Calculated properties

Compound  Symmetry  System  Functional  Remark  Result
hydroxylated α-cristobalite SiO2(101) (single silanols, 4.9 OH/nm²)  -  band of the O-C stretch of CH2 bonded to C and O (mixed with the C-C stretch of CH3 bonded to C; one mode per cell) at the reacting site after the step O-H* + SiMe3(OEt) → O-SiMe2(OEt)* + CH4, 1.6 nm² cell  rev-vdW-DF2  such values missed their lab check in r2SCAN+rVV10; the product may have lower forms  ν̃_harm 1023 cm-1
As1 Ga1  -  gallium–sulfur defect pair (GaAs–SAs), charge +1, spin 1, about Cs symmetry, nucleus: Ga with 3 As at 2.44 to 2.47 Å and 1 Ga at 2.52 Å, 2.52 Å from the atom with the most spin  HSE  the ground state is unsure; the isotropic part lacks core polarization  smallest-magnitude principal value of the ⁶⁹Ga hyperfine tensor 96.5 MHz; intermediate-magnitude principal value of the ⁶⁹Ga hyperfine tensor 98.2 MHz; ⁶⁹Ga A-tensor eigenvalue of largest magnitude 172 MHz
clean Si0.5Ge0.5(100) with the p(2×2) buckled-dimer reconstruction  -  one impact of a neutral 50 eV Ar atom, incident at 55° from the normal, on a line that passes 1.65 Å from Ge at the top and 1.99 Å from Ge 1.5 Å below the top, slab at 0 K  r²SCAN  not checked against measurements; not converged with the k-mesh; one trajectory, not a mean  residual energy change ΔE (relaxed slab and departed species at rest minus unperturbed slab and free projectile) 2.85 eV
monoclinic Ga1 In1 O4 Zn1  P2/m, No. 10  iridium on the gallium site (IrGa), Ga and Zn ordered in rows, charge 0, spin 1, about Cs symmetry, nucleus: Ga with 5 O at 1.91 to 2.04 Å, 3.12 Å from the atom with the most spin  r2SCAN on HSE06 geometries  the isotropic part lacks core polarization; in a test radical the isotropic part was over 25% off the all-electron value  isotropic hf interaction constant a of ⁶⁹Ga -17.8 MHz; Ga-69 dipolar hyperfine constant A_dip (A∥ = A_iso + 2A_dip) 0.39 MHz